Computed values

According to r2SCAN+rVV10, the reaction Ru(acac)2(CO)2 → Ru(acac)2(CO)* + CO (Ru(acac)2(CO)2 = bis(acetylacetonato)dicarbonylruthenium) at a full inhibitor layer of acetic acid (bound by AcOH + OH* → C2H3O2* + H2O; 0.7 per nm²) on methylated amorphous SiO2 (a model of SiOCH), with 2.8 Si-CH3 and 1.4 OH per nm² (1.45 nm² cell) (remark: one patch of a glass that a learned potential made; the slab may have a lower form) has a Bader charge of the reacting O atom at the transition state of -1.67 e, a Bader charge of the reacting Ru atom at the transition state of 1.40 e and a Bader charge of the reacting C atom at the transition state of 1.22 e. At the r2SCAN+rVV10 level, the reaction O-H* + Hf(NEtMe)4 → O-Hf(NEtMe)3* + HNEtMe (Hf(NEtMe)4 = tetrakis(ethylmethylamido)hafnium) at a full inhibitor layer of ethanol (bound by EtOH + OH* → C2H5O* + H2O; 5.9 per nm²), less one molecule per cell, on amorphous HfO2 surface with an OH density of 6.7 nm⁻² (surface cell area 1.19 nm²) (remark: one patch of a glass that a learned potential made) shows a Bader charge of the reacting O atom at the transition state of -1.33 e, a Bader charge of the reacting H atom at the transition state of 0.53 e, a Bader charge of the reacting Hf atom at the transition state of 2.46 e and a Bader charge of the reacting N atom at the transition state of -1.25 e. At the r2SCAN+rVV10 level, the reaction O-[C3H9Si]* + ZnEt2 → O-ZnEt* + [C3H9Si]Et (ZnEt2 = diethylzinc) at a full inhibitor layer of (dimethylamino)trimethylsilane (bound by SiMe3(NMe2) + H* → SiC3H9* + C2H7N; 2.7 per nm²) on amorphous Al2O3 surface with an OH density of 7.2 nm⁻² (surface cell area 1.11 nm²) (remark: one patch of a glass that a learned potential made; the slab has a lower form) shows a Bader charge of the reacting O atom at the transition state of -1.58 e, a Bader charge of the reacting Si atom at the transition state of 2.95 e, a Bader charge of the reacting Zn atom at the transition state of 1.02 e and a Bader charge of the reacting C atom at the transition state of -0.56 e.